Computed values

Crystal & Space group & System & Functional & Remark & Average outward relaxation of the first-neighbor shell around the defect [Å] & Largest host-atom relaxation distance [Å] \\
\hline
tetragonal Li$_2$MgCdBi$_2$ & P$\bar{4}$m2 & neutral Bi-site vacancy (VBi), simulation box of 24 atoms & r2SCAN & - & -0.063 & 0.529 \\
Rb2Na3Br5 & C2/m & neutral Br vacancy (next to 4 Na), 30-atom cell & r2SCAN & - & -0.045 & 0.209 \\
trigonal Bi$_4$Sb$_2$Se$_3$Te$_6$ & P3m1 & neutral Se-on-Te antisite defect (SeTe) (site 3 of 6), simulation box of 60 atoms & r²SCAN+D3(BJ) & - & -0.053 & 0.164 \\
BaPbTi2O6 & Amm2 & neutral O vacancy (site 2 of 4), 30-atom cell & r2SCAN & - & 0.138 & 0.240 \\
tetragonal MnFe$_2$Ni & I4/mmm & neutral Ni-site vacancy (VNi), simulation box of 36 atoms & PBEsol & doubtful & -0.080 & 0.223 \\
monoclinic Ga$_2$Al$_2$P$_3$Sb & C2 & neutral Sb-on-Al antisite defect (SbAl), simulation box of 32 atoms & r2SCAN & - & 0.208 & 0.480 \\
rhombohedral Mg$_4$RhAu$_2$Ag & R$\bar{3}$m & neutral Mg-site vacancy (VMg) (next to 1 Ag, 4 Au, 6 Mg and 3 Rh), simulation box of 32 atoms & r2SCAN & - & -0.200 & 2.615 \\
tetragonal UPdSb$_2$ & P4/nmm & neutral Pd-site vacancy (VPd), simulation box of 32 atoms & PBEsol & - & -0.041 & 0.122 \\
tetragonal Co$_5$NiSe$_8$ & I$\bar{4}$m2 & neutral Co-site vacancy (VCo) (6-fold site), simulation box of 28 atoms & r2SCAN & - & 0.056 & 0.091 \\
rhombohedral Cd$_7$S$_3$SeTe$_3$ & R3m & neutral Te-site vacancy (VTe) (site 1 of 3), simulation box of 42 atoms & r2SCAN & - & -0.444 & 0.710 \\
rhombohedral Pd$_3$Te$_8$ & R$\bar{3}$ & neutral Pd-site vacancy (VPd), simulation box of 33 atoms & r2SCAN & - & 0.028 & 0.066 \\
orthorhombic Ga$_7$AsSb$_6$ & Imm2 & neutral Ga-site vacancy (VGa) (site 1 of 4), simulation box of 28 atoms & r2SCAN & - & -0.275 & 0.467 \\